According to r²SCAN ΔSCF on r²SCAN+rVV10 geometries, a C atom (bonded to 3 H and C; 2.2 Å above the adsorbate-free surface's top heavy atom) of intact adsorbed iPrOH on dried a-SiO$_2$ with strained, exposed Si atoms and 1.4 free OH groups per nm² (coverage 0.69 per nm²) (remark: not checked against measurements; one small patch, and a learned potential made the glass; the surface is metastable, as it has a lower form; at best metastable, as a reacted form is lower) has a core-level C 1s binding-energy shift (relative to C bonded to 3 H and C in gaseous iPrOH) of 1.24 eV, an initial-state part of the C 1s shift (relative to C bonded to 3 H and C in gaseous iPrOH) of 1.84 eV and a final-state (screening) part of the C 1s shift (relative to C bonded to 3 H and C in gaseous iPrOH) of -0.60 eV.
At the r²SCAN ΔSCF on r²SCAN+rVV10 geometries level, a C atom (in CH3; bonded to 3 H, and to Ru of the surface) of reacted HfCp2Me2 (split into C11H13Hf (on O) and CH3 (on Ru)) on Ru(0001) surface with a 1/4 ML p(2×2) oxygen adlayer in hcp hollow sites (coverage 0.99 per nm²) (remark: not checked against measurements; other products may be lower) shows a core-level C 1s binding-energy shift (relative to C bonded to 3 H and Hf in gaseous HfCp2Me2, after adding the adsorbate-free surface's work function) of -0.63 eV, an initial-state part of the C 1s shift (relative to C bonded to 3 H and Hf in gaseous HfCp2Me2, after adding the adsorbate-free surface's work function) of 1.87 eV and a final-state (screening) part of the C 1s shift (relative to C bonded to 3 H and Hf in gaseous HfCp2Me2, after adding the adsorbate-free surface's work function) of -2.50 eV.
At the r²SCAN ΔSCF on r²SCAN+rVV10 geometries level, a C atom (in C2H6N; bonded to 3 H and N; one of 2 alike) of the adsorbed product of the step Si-H* + HfCp(NMe2)3 → Si-NMe2* + HfH(C5H5)(NMe2)2 on H-terminated Si(100)-(2×1) (one H per dimer atom) (coverage 0.85 per nm²) (remark: not checked against measurements; the product may have lower forms) shows a core-level C 1s binding-energy shift (relative to C bonded to 3 H and N in gaseous HfCp(NMe2)3) of -0.62 eV, an initial-state part of the C 1s shift (relative to C bonded to 3 H and N in gaseous HfCp(NMe2)3) of 0.70 eV and a final-state (screening) part of the C 1s shift (relative to C bonded to 3 H and N in gaseous HfCp(NMe2)3) of -1.32 eV.
At the r²SCAN ΔSCF on r²SCAN+rVV10 geometries level, a C atom (in C5H15N2Si; bonded to 3 H and N; C-N 1.45 Å; one of 2 alike) of reacted SiMe2(NMe2)2 (split into C5H15N2Si (on Mo) and CH3 (on Mo)) on clean Mo(110) (coverage 0.89 per nm²) (remark: not checked against measurements; other products may be lower) shows a core-level C 1s binding-energy shift (relative to C bonded to 3 H and N in gaseous SiMe2(NMe2)2, after adding the adsorbate-free surface's work function) of -0.94 eV, an initial-state part of the C 1s shift (relative to C bonded to 3 H and N in gaseous SiMe2(NMe2)2, after adding the adsorbate-free surface's work function) of 1.06 eV and a final-state (screening) part of the C 1s shift (relative to C bonded to 3 H and N in gaseous SiMe2(NMe2)2, after adding the adsorbate-free surface's work function) of -2.00 eV.
According to PBEsol ΔSCF on r²SCAN+rVV10 geometries, a C atom (bonded to 3 H and C; one of 4 alike) of intact adsorbed SiH3(NiPr2) on amorphous HfO2 with 6.7 OH per nm² (coverage 0.84 per nm²) (remark: not checked against measurements; one small patch, and a learned potential made the glass) has a core-level C 1s binding-energy shift (relative to C bonded to 3 H and C in gaseous SiH3(NiPr2)) of -0.46 eV.
According to PBEsol ΔSCF on r²SCAN+rVV10 geometries, a C atom (in CH3; bonded to 3 H, and to Al of the surface) of reacted SiMe3(OMe) (split into C3H9OSi (on Al and O) and CH3 (on Al)) on bare, unpassivated (0001) surface of the α polymorph of Al$_2$O$_3$ (coverage 0.73 per nm²) (remark: not checked against measurements; other products may be lower) has a core-level C 1s binding-energy shift (relative to C bonded to 3 H and Si in gaseous SiMe3(OMe)) of -1.67 eV.